DFT results

With transition-state theory on r2SCAN+rVV10 (no better than guessing on published processes), we obtain for the initial uptake of bis(ethylcyclopentadienyl)ruthenium after the inhibitor pyridine (100 Pa; a layer with a one-molecule gap in each cell wherever it stays) on bare Mo(110) vs. methylated a-SiO2 as a SiOCH model (2.8 nm⁻² Si-CH3, 1.4 nm⁻² OH) (under 10 Pa of precursor) (remark: this method missed its lab check on sticking probabilities; first steps on ideal surfaces, not a film's selectivity; one patch of a glass that a learned potential made; the limits are for a further step that takes 1 s or no time; the slab may have a lower form; this approach missed its lab check on selectivity; uptake on Mo(110) may be too high; uptake on SiOCH may be too high) a lower limit of log10 of the uptake rate on Mo(110) over that on SiOCH (150 °C) of 12.7 and a upper limit of log10 of the uptake rate on Mo(110) over that on SiOCH (150 °C) of 16.7.